## Ce2Br5 [No. 11]
PBEsol+SOC results
density of states within about 0.4 eV of the Fermi level: 1.837 states/eV per atom
largest spin moment on one atom: 1.198 μB
largest orbital moment on one atom, in size: 0.927 μB

## Ag2GaAl4 [R-3m], (11-20) surface, 6.0 Å film
PBEsol results
work function: 4.36 eV

## Nb9AlB17 [No. 8], mid pair
r2SCAN+D3(BJ) results
density of states within about 0.4 eV of the Fermi level: 0.336 states/eV per atom

## Ca3Mg4 [P63/m], (0001) surface, 5.4 Å film
LDA results
calculated band gap: 0.00 eV

## MoNiAs [No. 189], (10-10)-oriented surface, slab thickness = 10.3 Å
HSE06 results
remark: doubtful: it includes the strain energy of another functional's geometry
surface energy: 1.95 J/m2

## chalcopyrite CdSiAs2, Au_{Cd}, 1 in every 10 substituted
r²SCAN results
net spin moment of the cell: 0.926 μB
largest spin moment on one atom: 0.142 μB

## Ti2Sn [No. 139], (001)-oriented surface, slab thickness = 18.0 Å
BEEF-vdW results
density of states within about 0.2 eV of the Fermi level: 1.687 states/eV per atom

## Ga3Se4 [No. 215], C_{i}⁰, 28-atom cell, Se-rich growth conditions
WC results
remark: doubtful: it includes the strain energy of another functional's geometry
formation energy: 2.23 eV

## Cs2SeS2 [No. 36]
PBE0 results
calculated widest gap near the Fermi level: 2.912 eV
calculated gap between filled and empty levels: 2.912 eV

## CaIrNiP2 [No. 119]
PBEsol results
formation energy: -0.85 eV/atom

## MgCd3Zn2S6 [No. 157], (10-10)-oriented surface, slab thickness = 17.9 Å
HSE06 results
ionization potential: 6.73 eV

## Ca2RhN2 [No. 139], (001)-oriented surface, slab thickness = 18.4 Å
SevenNet-0 (machine-learned potential) results
surface energy: 0.45 J/m2

## BaNiSi, (001) film, about 8 Å thick (on the ordered crystal's own axes)
BEEF-vdW results
density of states within about 0.2 eV of the Fermi level: 0.836 states/eV per atom

## Sr4Nb3O10 [No. 139], V_{Sr}⁰ (12-fold site), 34-atom supercell, elemental reference states
HSE06 results
remark: doubtful: it includes the strain energy of another functional's geometry
formation energy: 1.68 eV

## In2VO5 [No. 63]
r2SCAN+D3(BJ)-ATM results
largest spin moment on one atom: 0.842 μB

## W3Ru3Pt2 [No. 47], V_{Pt}⁰, simulation box of 32 atoms
HSE12 results
density of states within about 0.4 eV of the Fermi level: 0.429 states/eV per atom

## La2ScPd4Sb3 [No. 115]
PET-OMat-S (machine-learned potential) results
bulk modulus: 86 GPa

## Sr2ZrTiO6 [No. 12]
LC-ωPBE results
calculated widest gap near the Fermi level: 9.538 eV
calculated gap between filled and empty levels: 9.538 eV

## BaScAs [No. 129], Sb_{As}, 1 in every 8 substituted
r2SCAN+SOC results
substitution energy: 0.62 eV

## Y2ZrN3 [No. 139], O_{i}⁰, simulation box of 30 atoms
r²SCAN results
density of states within about 0.4 eV of the Fermi level: 0.135 states/eV per atom

## rhombohedral perovskite LaCuO3, Al_{Cu}, 1 in every 8 substituted
HSE06 results
density of states within about 0.4 eV of the Fermi level: 0.208 states/eV per atom

## Ni3AgSn2Sb [No. 8], (010)-oriented surface, slab thickness = 4.1 Å
GAM results
calculated band gap: 0.00 eV

## Ba4IrCuZn2 [P-6m2], neutral Ba vacancy (next to 3 Ir and 3 Zn), 32-atom cell, from the pure elements
PET-OMat-S (machine-learned potential) results
formation energy: 1.82 eV

## Lu3AlO6 [No. 148], Lu_{i}⁰, simulation box of 40 atoms
HSE06 results
calculated widest gap near the Fermi level: 3.617 eV
calculated gap between filled and empty levels: 1.825 eV
net spin moment of the cell: 1 μB
largest spin moment on one atom: 0.119 μB

## CaSn2Te3 [P-3m1]
PBEsol results
volume: 31.5 Å³/atom

## BeZnS2 [No. 31], (110)-oriented surface, slab thickness = 9.7 Å
HSE06 results
surface energy: 1.08 J/m2

## MgCdS2 [No. 160], (11-20)-oriented surface, slab thickness = 8.1 Å
HISS results
calculated smallest direct gap: 3.755 eV

## In6GaPAs6 [P1], neutral In vacancy (site 4 of 6), 42-atom cell
PBEsol results
remark: doubtful: it relaxed to a cell whose proportions differ from the given one's by over 8%
net spin moment of the cell: 0.133 μB
largest spin moment on one atom: 0.026 μB

## W2TiMoSi4 [No. 25]
r2SCAN+SOC results
density of states within about 0.4 eV of the Fermi level: 0.461 states/eV per atom

## Sn3SiGe [No. 74]
SOGGA results
calculated band gap: 0.00 eV

## TiCrAlC [No. 187]
r²SCAN results
density of states within about 0.4 eV of the Fermi level: 0.678 states/eV per atom

## Mg2Cd3S5 [Imm2], neutral Cd vacancy (site 1 of 2), 30-atom cell
PBEsol+SOC results
remark: doubtful: the moment doesn't fit the electron count, so bands are partly filled on this k-mesh
net spin moment of the cell: 1.633 μB
largest spin moment on one atom: 0.216 μB
largest orbital moment on one atom, in size: 0.003 μB